Calculated properties

r2SCAN run on Pd2Sc2Ge [No. 15] finished: volume-specific absorption cross-section σ_abs/V of a small sphere in H₂O (400–700 nm) = 17 μm²/μm³, volume-specific absorption cross-section σ_abs/V of a small sphere in H₂O (700–1350 nm) = 4.8 μm²/μm³
r2SCAN run on SnZrMg14 [No. 187] finished: volume-specific absorption cross-section σ_abs/V of a small sphere in H₂O (400–700 nm) = 10 μm²/μm³, volume-specific absorption cross-section σ_abs/V of a small sphere in H₂O (700–1350 nm) = 2.5 μm²/μm³
r2SCAN run on RuNi3Y2Si4 [No. 115] finished: volume-specific absorption cross-section σ_abs/V of a small sphere in H₂O (400–700 nm) = 18 μm²/μm³, volume-specific absorption cross-section σ_abs/V of a small sphere in H₂O (700–1350 nm) = 6.1 μm²/μm³
r2SCAN run on Sn2Ga3RhLa3 [No. 189] finished: volume-specific absorption cross-section σ_abs/V of a small sphere in H₂O (400–700 nm) = 12 μm²/μm³, volume-specific absorption cross-section σ_abs/V of a small sphere in H₂O (700–1350 nm) = 4.4 μm²/μm³
r2SCAN run on CoScSi3 [No. 107] finished: volume-specific absorption cross-section σ_abs/V of a small sphere in H₂O (400–700 nm) = 11 μm²/μm³, volume-specific absorption cross-section σ_abs/V of a small sphere in H₂O (700–1350 nm) = 3.5 μm²/μm³
r2SCAN run on Ti2Ta2Co [I4/mmm] finished: volume-specific absorption cross-section σ_abs/V of a small sphere in H₂O (400–700 nm) = 13 μm²/μm³, volume-specific absorption cross-section σ_abs/V of a small sphere in H₂O (700–1350 nm) = 4.6 μm²/μm³
r2SCAN run on Ga6Ir7Y4 [No. 229] finished: volume-specific absorption cross-section σ_abs/V of a small sphere in H₂O (400–700 nm) = 11 μm²/μm³, volume-specific absorption cross-section σ_abs/V of a small sphere in H₂O (700–1350 nm) = 7.1 μm²/μm³
r2SCAN run on Ru2HoSi2 [No. 139] finished: volume-specific absorption cross-section σ_abs/V of a small sphere in H₂O (400–700 nm) = 18 μm²/μm³, volume-specific absorption cross-section σ_abs/V of a small sphere in H₂O (700–1350 nm) = 8.3 μm²/μm³
r2SCAN run on GaInMg4 [No. 12] finished: volume-specific absorption cross-section σ_abs/V of a small sphere in H₂O (400–700 nm) = 5.3 μm²/μm³, volume-specific absorption cross-section σ_abs/V of a small sphere in H₂O (700–1350 nm) = 2.3 μm²/μm³
r2SCAN run on Ga3MnLa [No. 119] finished: volume-specific absorption cross-section σ_abs/V of a small sphere in H₂O (400–700 nm) = 13 μm²/μm³, volume-specific absorption cross-section σ_abs/V of a small sphere in H₂O (700–1350 nm) = 4.5 μm²/μm³
r²SCAN+rVV10 run on Ba2MgPd2Al [Ibam] finished: volume-specific absorption cross-section σ_abs/V of a small sphere in H₂O (400–700 nm) = 30 μm²/μm³, volume-specific absorption cross-section σ_abs/V of a small sphere in H₂O (700–1350 nm) = 4.9 μm²/μm³
r2SCAN run on AgCaP [No. 189] finished: volume-specific absorption cross-section σ_abs/V of a small sphere in H₂O (400–700 nm) = 6.1 μm²/μm³, volume-specific absorption cross-section σ_abs/V of a small sphere in H₂O (700–1350 nm) = 1.1 μm²/μm³